Within the study of a defect (r²SCAN, against HSE06's band edges), H_i in AgCu3I4 (#160) is found to have a defect formation energy at mid-gap under the most favorable growth conditions of 1.31 eV.
Interstitial Au in GaAl3O6 (Pc) was studied in the study of a defect (r²SCAN, against HSE06's band edges), where its defect formation energy at mid-gap under the most favorable growth conditions equals 10.15 eV and its Au_i formation energy (EF at midgap, elemental Au reference) equals 10.15 eV.
Within the study of a defect (r²SCAN+rVV10, against HSE06's band edges, with one trapped carrier's self-interaction removed), Li_Mg in Cs2Mg3Te4 (#72) is found to have a defect formation energy at mid-gap under the most favorable growth conditions of -0.06 eV.
Interstitial H in PbLa2S4 (I-42d) was studied in the study of a defect (r²SCAN, against HSE06's band edges), where its defect formation energy at mid-gap under the most favorable growth conditions equals 1.40 eV and its formation energy of interstitial H⁺ with the Fermi level at the valence band maximum equals 0.01 eV.
Cu_i in GeO6Sr2Zr (#87) was studied in the study of a defect (r²SCAN, against HSE06's band edges), where its defect formation energy at mid-gap under the most favorable growth conditions equals 4.29 eV and its Cu_i formation energy (EF at midgap, elemental Cu reference) equals 4.29 eV.
Within the study of a defect (r²SCAN, against HSE06's band edges, with one trapped carrier's self-interaction removed), P_Cr in CrO4Pb (#141) is found to have a defect formation energy at mid-gap under the most favorable growth conditions of 1.03 eV.
Within the study of a defect (r²SCAN, against HSE06's band edges), Au_i in AlO4Ta (#60) is found to have a defect formation energy at mid-gap under the most favorable growth conditions of 5.80 eV and an Au_i formation energy (EF at midgap, elemental Au reference) of 5.80 eV.
Interstitial H in Ga3Al4SbAs4P2 (Imm2) was studied in the study of a defect (r²SCAN, against HSE06's band edges), where its defect formation energy at mid-gap under the most favorable growth conditions equals 1.41 eV.
Within the study of a defect (r²SCAN, against HSE06's band edges), H_i in benitoite-type BaO9Si4 is found to have a defect formation energy at mid-gap under the most favorable growth conditions of 1.53 eV.
Ge_In in As8In2Mg3Sn3 (#111) was studied in the study of a defect (r²SCAN+rVV10, against HSE06's band edges), where its defect formation energy at mid-gap under the most favorable growth conditions equals -0.86 eV.
Within the study of a defect (r²SCAN+rVV10, against HSE06's band edges), H_i in AsB2P (#122) is found to have a defect formation energy at mid-gap under the most favorable growth conditions of 3.24 eV.
Within the study of a defect (r²SCAN+rVV10, against HSE06's band edges), interstitial H in MoAs2Te2 (P3m1) is found to have a defect formation energy at mid-gap under the most favorable growth conditions of 1.31 eV.
Within the study of a defect (r²SCAN+rVV10, against HSE06's band edges, with one trapped carrier's self-interaction removed), P_S in CuLi2Mg2Rb3S5TeZn (#44) is found to have a defect formation energy at mid-gap under the most favorable growth conditions of 1.27 eV.
Within the study of a defect (r²SCAN, against HSE06's band edges), F_i in O6Sc2W (#136) is found to have a defect formation energy at mid-gap under the most favorable growth conditions of 1.75 eV and a F_i formation energy (EF at midgap, elemental F reference) of -1.31 eV.
Within the study of a defect (r²SCAN, against HSE06's band edges, with one trapped carrier's self-interaction removed), B_Si in N2SiSr (#14) is found to have a defect formation energy at mid-gap under the most favorable growth conditions of 1.48 eV.
Li_Cd in CdCs2Te2 (#72) was studied in the study of a defect (r²SCAN+rVV10, against HSE06's band edges, with one trapped carrier's self-interaction removed), where its defect formation energy at mid-gap under the most favorable growth conditions equals -0.05 eV.